How well do first-principles methods describe beta-V2N?

Lattice constant c. Experiment gives 4.541 Å (β, hexagonal ε-Fe2N type, at nitrogen-rich phase boundary). Calculations give 4.519 Å with r2SCAN and 4.496 Å with PBEsol.

Formation energy. Experiment gives -264.5 kJ/mol, or -0.9138 eV/atom (formation enthalpy, 298 K). Calculations give -1.001 eV/atom with SevenNet-0 (machine-learned potential), -1.09 eV/atom with HSE06, -1.144 eV/atom with r²SCAN+rVV10, -1.123 eV/atom with PBEsol, -1.009 eV/atom with PET-OMat-S (machine-learned potential), -1.094 eV/atom with r2SCAN, -0.971 eV/atom with RPA@r²SCAN, -1.289 eV/atom with LDA, -1.153 eV/atom with SCAN+rVV10, -1.144 eV/atom with PBE and -0.948 eV/atom with N12.

Density. Measurements give 5.99 g/cm³ (hexagonal, theoretical density). Calculations give 6.296 g/cm³ with PBEsol, 6.12 g/cm³ with PBE, 6.21 g/cm³ with r2SCAN and 6.25 g/cm³ with r²SCAN+rVV10.

Lattice constant a. In the lab it is 4.91 Å (β, hexagonal ε-Fe2N type, at nitrogen-rich phase boundary) and 4.917 Å (β). Calculations give 4.852 Å with PBEsol and 4.874 Å with r2SCAN.